Computed values

Th₃Pb₂O₈ in I4/mmm by r2SCAN meta-GGA => crystallographic density Dx 9.49 g/cm^3, decomposition energy ΔEd (compound minus competing phases) 18 meV/atom, atomization energy per atom 6.82 eV per atom
Bi₂CdSrK₂ in Pmc2₁ by HSE06 hybrid DFT => theoretical electronic band gap 0.22 eV
OsO(PO4) in C2/c by r2SCAN meta-GGA => largest atomic magnetic moment 0.99 Bohr magnetons, spontaneous magnetization 0.00 T, ferromagnetic stabilization energy relative to the lowest competing magnetic order -210 meV per magnetic atom
FeMnO₃ in Cc by r2SCAN+U => crystallographic density Dx 5.17 g/cm^3 [observed: FeMnO3 (bixbyite, Ia-3): density 5.032 g/cm³ (X-ray)]
Au₂KCsS₄ in P4/m by r2SCAN meta-GGA => crystallographic density Dx 5.30 g/cm^3, decomposition energy ΔEd (compound minus competing phases) 7 meV/atom, atomization energy per atom 3.23 eV per atom
TaTl₃Se₆ in P1 by r2SCAN meta-GGA => crystallographic density Dx 6.67 g/cm^3, decomposition energy ΔEd (compound minus competing phases) 51 meV/atom, atomization energy per atom 3.46 eV per atom
CuPS₃ in C222 by r2SCAN meta-GGA => high-frequency dielectric constant ε∞ (r2SCAN) 7.51
EuTe in P63/mmc by r2SCAN+D3 => crystallographic density Dx 5.39 g/cm^3, decomposition energy ΔEd (compound minus competing phases) 214 meV/atom, DOS(EF) 0.03 per eV per atom [observed: EuTe (Fm-3m): density 6.48 g/cm³]